Computed values

Compound & Symmetry & System & Functional & Remark & Result \\
\hline
β-Si3N4(0001) with 6.0 NH2 and 6.0 NH per nm² & - & C atom (in C4H8O; bonded to 3 H and C) of reacted butanal (turned into C4H10NO (with NH2 from the slab, on Si)), coverage 0.67 per nm² & r²SCAN on r²SCAN+rVV10 geometries & other products may be lower & ground-state Bader charge of C 0.03 e; Bader charge on C in the core-hole state, including the charge of the hole -1.09 e; screening electrons gained by the adsorbate with the core hole (Bader count, which overstates charge transfer) 0.09 \\
elemental silicon & Fd$\bar{3}$m & Ge substituting for Si at the 90° Shockley partial, Burgers vector 1/6⟨112⟩, line along ⟨110⟩, glide plane (111), core structure: glide set, with the double-period reconstruction, one defect per 15.4 Å of line & r²SCAN & - & distance between germanium and its closest atom in the bulk, charge 0 2.39 Å; Lowdin charge of Ge, bulk defect in charge state 0 -0.08 e; relaxation volume in the bulk, charge state 0 2.2 Å³ \\
sinoite (disilicon dinitride oxide) & - & complex of a vacant O site and a C atom occupying a N lattice site, charge state +1 & r²SCAN & - & net Bader charge of one nitrogen atom located 4.1 Å from the centre of the defect -2.27 e; net Bader charge of one silicon atom located 4.2 Å from the centre of the defect 3.13 e; net Bader charge of one silicon atom located 4.8 Å from the centre of the defect 3.13 e \\
perovskite SrTiO$_{3}$ with 2 substitutional Gd_Sr and 1 V_Sr in 4 formula units & - & most stable configuration found, stress-free, Pm symmetry, pseudocubic setting (a ≤ b ≤ c) & r²SCAN+rVV10 & not checked against measurements; omits the quantum motion that keeps real SrTiO3 non-polar; includes local shifts around the defects & mean Ti polar displacement ⟨u$_{a}$⟩ 0.039 Å; mean polar displacement Δ_Ti along b 0.133 Å; avg. Ti polar shift ∥ c 0.000 Å \\
Si dangling-bond defect of the Si_2O≡Si type near the interface of HfO$_{2}$ on Si(001) & - & 0.6 Å into the Si from interface 2, the lower (001) face of Si against HfO2, total charge +1, reaction: Si-H → bare Si + H in a nearby bond & HSE06 + transition-state theory with a kT/h prefactor & one path at one site in one model; this method missed its lab check & log10(k$_{rev}$/s⁻¹) with zero-point energy correction at 125 °C 6.3; log10(k$_{rev}$/s⁻¹) with zero-point energy correction at 400 °C 9.2 \\
amorphous indium gallium oxide with an atomic In:Ga ratio of 1:1 & - & O atom (bonded to 1 In and 2 Ga; 2.86 Å from the defect) at an O vacancy (charge 0; the missing O was bonded to 1 In and 3 Ga; nearest metals In at 1.5 Å, Ga at 1.6 Å, Ga at 2.7 Å, Ga at 2.7 Å and Ga at 3.1 Å) & r²SCAN & such values missed their lab check; a learned potential made the glass; includes a lasting rearrangement of the glass; the sign means little, as η is near 1 & ¹⁷O C_Q 5.08 MHz; asymmetry parameter of the nuclear quadrupole interaction 0.95 \\
second intermediate in the aqueous cleavage of the Si-Si bond of Si(SiH3)(OH)2-SiH3 (a cluster model of silicon) by OH⁻ & - & 3 further explicit waters, etchant at 1 mol/L, associative path; at this point: with the bond broken and a new group on the center & ωB97M-V/SMD//B3LYP-D4 & - & intrinsic atomic orbital (IAO) charge on the Si center 1.56 e; leaving Si atom charge (IAO) -0.27 e \\
gas-phase dissociative electron attachment e⁻ + PH2(NEtMe) → PH(NEtMe)⁻ + H & - & - & r²SCAN-D4//ωB97X-D3(BJ) & not checked against measurements & reaction threshold energy from thermochemistry at 0 K 2.33 eV \\
F interstitial in a Ti$_{3}$AlC(001)/amorphous HfO$_{2}$/Ti$_{3}$AlC(001) stack & - & 1.7 Å from the outermost atomic plane of the electrode at interface 1, 7.2×10¹³ cm⁻² & LAK & one site in one model; only its sign was checked against measurements & change in the barrier to electrons at the gate electrode (positive when the effective work function goes up) -0.01 eV \\
β-gallia & - & As atom occupying an O lattice site, 3-coordinate O site, mean O–Ga bond length 1.91 Å, spin-only moments 0 μB (charge +3) and 1 μB (charge +2), charge +3 in a higher-lying local minimum & HSE & it has rearranged away from the named sites; one charge is never the lowest (negative U) & total mass-weighted distortion ΔQ (+3/+2) 5.05 amu^½ Å; max. atomic displacement, +3/+2 0.44 Å \\
intermetallic Al$_{5}$W & P6$_{3}$22 & W on the Al site, Wyckoff multiplicity 2, site symmetry 3.2, lowest such configuration found & r²SCAN + dilute-defect thermodynamics & not checked against measurements & effective formation energy at 300 °C in the stoichiometric crystal 1.79 eV; apparent defect formation energy at 300 °C, 0.2 at.% excess Al 3.26 eV; apparent defect formation energy at 300 °C, 0.2 at.% excess W -0.01 eV \\
NiF2(110) & - & reaction NiCl* + F* → Ni vacancy + NiFCl(g) at a top Ni atom (originally bonded to 5 F), 1.20 nm² cell & HSE06-D3(BJ)//r²SCAN+rVV10 & not checked against measurements; a state may be metastable & ΔE$_{des}$ of the etch product 4.56 eV \\
amorphous oxide with a metal composition of In:Ga:Zn = 10:1:1 & - & O atom (bonded to 3 In; 2.74 Å from the defect) at an O vacancy holding one H (charge +1; as H on metal; the missing O was bonded to 3 In; nearest metals In at 2.0 Å, In at 2.3 Å, In at 2.4 Å, In at 3.1 Å and In at 3.6 Å) & LAK on r²SCAN geometries & such values missed their lab check; a learned potential made the glass & ¹⁷O C_Q 5.21 MHz \\
monoclinic zirconium oxide & - & complex of the H interstitial and a N atom occupying an O lattice site, charge 0, at a 3-fold site of O, C1 symmetry, atom: the defect's H, with 1 N and 2 Zr as neighbours & r²SCAN & - & maximum eigenvalue of the atom's 3×3 on-site Hessian block (all other atoms frozen) 39.9 eV/Å²; intermediate principal value of the onsite force-constant tensor Φ$_{ii}$ (all other atoms clamped) 2.64 eV/Å²; smallest eigenvalue of the on-site force-constant matrix with all other atoms held fixed 1.52 eV/Å²; harmonic zero-point energy difference (H minus D) 84 meV \\
hydroxylated rutile SnO2(110), with 4.7 terminal OH and 4.7 bridging OH per nm², after replacing 2.3 OH per nm² by F & - & 1.29 nm² cell & HSE06//r²SCAN+rVV10 & sensitive to the slab's thickness & vacuum-referenced VBM of the slab's upper half -8.89 eV; lowest empty level of the top half of the slab, measured from vacuum -5.57 eV \\
Cl-passivated Ge(110) & - & reaction GeH4(g) + Cl* → GeH3* + HCl(g) (exchange with a surface group; the two bonds swap partners) at a surface Ge atom, 1.36 nm² surface cell & r²SCAN+rVV10 & includes the strain of a crowded layer & product-state bond length of the newly formed Ge–Ge bond 2.47 Å \\